DFT results

We ran r2SCAN on monoclinic Cl1 I3 Pt1 (Cc) and found that its magnetic moment per atom is 0.00 μB per atom.
We ran r²SCAN+rVV10 on Ba5In4Te4S7 (Imm2) and found that its formation energy from the elements is -1.57 eV/atom.
When tetragonal Ir1 La1 Pt1 Si2 (P4/nmm) is calculated with r2SCAN, the mass density is 10.83 g/cm3, the cohesive energy of the solid is 6.40 eV/atom and the DOS(E_F) is 0.308 per eV per atom.
We ran an independent-particle absorption spectrum (r²SCAN+rVV10, shifted to HSE06's gap) on hexagonal Mg1 Na6 S1 Se3 (P63mc) (gap: HSE06, wavelength: 589, thickness: 500) and found that its calculated blueshift of the optical absorption onset from the electronic band gap is 0.11 eV, its spread in the absorption edge across light polarizations is 0.17 eV, its abs. coeff. (589 nm) is 0.00 per μm, its photovoltaic efficiency limit for an absorber thickness of 500 nm is 2.6 %, its real part of the complex refractive index at 589 nm is 2.05 and its optical birefringence at 589 nm is 0.015.
We ran the RPA on the volume (on PBEsol's orbitals) on FrIF (I4/mmm) and found that its RPA equilibrium volume is 35.13 Å3/atom.
When triclinic H30Si14C6O25 (P1) is calculated with r²SCAN, of the electrons alone, at long wavelengths, the RI is 1.359 and the linear birefringence is 0.016.
We ran r2SCAN on orthorhombic Br3 Rb1 Sr1 (Pnma) and found that its magnetic moment per atom is 0.00 μB per atom.
When orthorhombic Ba3 Cl1 F5 (Amm2) is calculated with PBE, the calculated band gap is 5.66 eV.
We ran r²SCAN+rVV10 on hexagonal C1 Ta1 (P63/mmc) and found that its mass density is 13.76 g/cm3, its cohesive energy of the solid is 8.39 eV/atom and its DOS(E_F) is 0.34 per eV per atom. In the lab, C1 Ta1 (B1, Fm-3m) shows a cohesive energy of 1635 kJ/mol. In the lab, C1 Ta1 (face-centred cubic, Fm-3m) shows a density of 14.3 g/cm³.
When RbNiFeF6 (P-6m2) is calculated with r2SCAN, the mass density is 3.74 g/cm3, the energy relative to competing phases is 76 meV/atom and the cohesive energy of the solid is 4.26 eV/atom.
When orthorhombic C2 Eu1 Ir1 (Amm2) is calculated with r2SCAN, the formation energy from the elements is -0.23 eV/atom.
When triclinic Cu3 Ni1 O4 (P-1) is calculated with r2SCAN, the calculated smallest valence-to-conduction band separation at the same k-point is 0.50 eV.